First-principles data

Cd2Cs3F9Pb (No. 164)
functional: PW91
formation energy: -2.66 eV/atom